First-principles data

compound; symmetry; system; method; remark; result; experimental value
rutile magnesium fluoride; P4_2/mnm, no. 136; V_Mg (q = 0) defect, F-rich environment, 24 atoms per supercell; SevenNet-l3i5 (machine-learned potential); -; formation energy 1.67 eV; -
TaNbN2; P-6m2; -; GGA-PBE; -; density of states within about 0.4 eV of the Fermi level 0.190 states/eV per atom; -
orthorhombic ordered Ga0.2Al0.8Sb; Imm2, no. 44; (100)-oriented surface, 8.7 Å thick layer; r²SCAN; -; "mean distance to the nearest neighbour 2.656 Å; distance between the film's outermost nuclei 7.130 Å; shortest distance between two atoms 2.632 Å"; -
Cd3SeTe2; Imm2; (010) surface, 20.6 Å film; GGA-PBEsol; -; electron affinity 4.55 eV; -
matlockite-type PbFBr; -; (100)-oriented surface, 8.3 Å thick layer; rev-vdW-DF2; doubtful: it includes the strain energy of another functional's geometry; surface energy 0.38 J/m2; -
Ge2Sn3; C2/m; neutral Sn vacancy (next to 4 Sn), 30-atom cell; r²SCAN+D3(BJ); -; density of states within about 0.4 eV of the Fermi level 0.230 states/eV per atom; -
AlIn3Sb2Bi2; Fmm2; sheet, 1 layer; PBE+D3(BJ); -; cleavage energy 0.78 J/m2; -
tetragonal Pd2LaAs2; I4/mmm, no. 139; -; optB86b-vdW; -; density of states within about 0.2 eV of the Fermi level 0.342 states/eV per atom; -
tetragonal ZnO (zinc(II) oxide); P4_2/mnm, no. 136; (100)-oriented surface, 8.3 Å thick layer; HSE06@PBE; doubtful: differences from other cells or methods may come from unequal k-meshes, smearings or other settings; theoretical smallest direct gap 2.888 eV; bulk ZnO (hexagonal, P63mc): band gap 3.35 eV
orthorhombic WTa; Cmmm, no. 65; -; GGA-PBEsol; doubtful: it includes the strain energy of another functional's geometry; formation energy -0.05 eV/atom; -
wurtzite magnesium telluride; P6_3mc, no. 186; (11-20)-oriented surface, 16.0 Å thick layer; HSE; -; electron affinity 3.02 eV; -
orthorhombic NiPtSi2; Pmn2_1, no. 31; (100)-oriented surface, 3.5 Å thick layer; LDA; doubtful: it includes the strain energy of another functional's geometry; surface energy 2.09 J/m2; -